Computed values

DFT (PBEsol) run on Y2RhAg (Fm-3m, no. 225), wavelength: 633, thickness: 10 finished: mean absorption cross section per unit volume of a small sphere in water at wavelengths from 400 to 700 nm = 21.7 μm² per μm³, mean absorption cross section per unit volume of a small sphere in water at wavelengths from 700 to 1350 nm = 9.6 μm² per μm³, avg. imaginary dielectric constant from band-to-band transitions (800–2500 nm) = 18.5
DFT (r2SCAN) run on Y2ZrIr (Pnma, no. 62), wavelength: 633, thickness: 10 finished: mean absorption cross section per unit volume of a small sphere in water at wavelengths from 400 to 700 nm = 17.1 μm² per μm³, mean absorption cross section per unit volume of a small sphere in water at wavelengths from 700 to 1350 nm = 5.5 μm² per μm³, avg. imaginary dielectric constant from band-to-band transitions (800–2500 nm) = 35.2